Calculated properties

crystal, space group, case, functional, remark, result
rhombohedral InPS2, #166, -, r2SCAN+D3(BJ), -, N(E) within ~0.2 eV of EF 0.232 states/eV per atom; mean Fermi speed 6.748 10⁵ m/s
trigonal VTi2Si2C5, #156, "+3% (11-20) biaxial strain, out-of-plane dimension fixed", r2SCAN, -, N(E) within ~0.2 eV of EF 0.372 states/eV per atom; electron spin polarization in an energy window around EF 60.87 %; maximum site-projected spin moment 0.592 μB
CoNi4Cu3, P2/m, "+2% biaxial strain in the (001) plane, other dimensions held", HISS, "doubtful: the cells may be in different spin or electronic states, so their differences needn't come from the stated change", N(E) within ~0.2 eV of EF 0.247 states/eV per atom; electron spin polarization in an energy window around EF -15.51 %; maximum site-projected spin moment 2.229 μB; strain-induced change in total energy 0.007 meV per atom; direction-averaged in-plane stress σip (positive for tension) 3.313 GPa
cubic PtRh3Al4, #229, using the PtNi3Al4 cell parameters, r2SCAN, -, N(E) within ~0.2 eV of EF 0.463 states/eV per atom; C11 259.2 GPa; C12 313.3 GPa; C44 151.6 GPa
orthorhombic TaW3Ni2, #65, -, LDA, -, N(E) within ~0.2 eV of EF 0.643 states/eV per atom
trigonal Co7Au2, #162, -, vdW-DF-cx, -, N(E) within ~0.2 eV of EF 0.986 states/eV per atom; electron spin polarization in an energy window around EF -67.34 %; maximum site-projected spin moment 1.639 μB
AgCo3Al4, P4/mmm, -, WC, -, N(E) within ~0.2 eV of EF 0.489 states/eV per atom
Mg3Ru2In2, R-3m, -, PBEsol, -, N(E) within ~0.2 eV of EF 0.358 states/eV per atom; modulus of rigidity (Hill average) 45.01 GPa; VRH-averaged elastic modulus E 115.7 GPa; C11 186.2 GPa; C12 97.20 GPa; C13 25.93 GPa